First-principles data

Q: What does DFT (r2SCAN) give for antipolar orthorhombic (Pbca) Hf0.5Zr0.5O2 with La on 6.25% of the cation sites and Ta on 6.25% of the cation sites (clamped to the polar phase's (001) plane at 0% biaxial strain, in its own lowest orientation, one quasi-random Hf14Zr14La2Ta2O64 cell) (remark: not checked against measurements)?
A: The shortest edge length of the pseudo-cubic unit cell is 5.063 Å, the intermediate pseudocubic lattice parameter is 5.089 Å and the longest pseudocubic lattice parameter is 5.291 Å.

Q: What does DFT-LDA give for polar Pca2₁ Hf0.5Zr0.5O2 containing Ca on 6.25% of cation sites together with compensating O-site vacancies on 3.12% of O sites (Hf15Zr15Ca2O62 SQS supercell, one configuration, matched to the polar phase's (111) plane at 0% biaxial strain, own lowest-energy orientation) (remark: not checked against measurements)?
A: The shortest edge length of the pseudo-cubic unit cell is 5.005 Å, the intermediate pseudocubic lattice parameter is 5.059 Å and the longest pseudocubic lattice parameter is 5.196 Å.

Q: What does DFT-LDA give for polar orthorhombic (Pca21) HfO2 with Y on 12.5% of the cation sites and compensating vacancies on 3.12% of the O sites (clamped to the polar phase's (111) plane at +2% biaxial strain, in its own lowest orientation, one quasi-random Hf28Y4O62 cell) (remark: not checked against measurements)?
A: The shortest edge length of the pseudo-cubic unit cell is 5.060 Å, the intermediate pseudocubic lattice parameter is 5.087 Å and the longest pseudocubic lattice parameter is 5.211 Å.

Q: What does r2SCAN+rVV10 give for Pbcn-phase HfO2 with Al and Mo substituting 6.25% and 3.12% of the cations, respectively (σ = 0, single SQS configuration, Hf29Al2MoO64) (remark: not checked against measurements)?
A: The shortest edge length of the pseudo-cubic unit cell is 4.871 Å, the intermediate pseudocubic lattice parameter is 5.161 Å and the longest pseudocubic lattice parameter is 5.667 Å.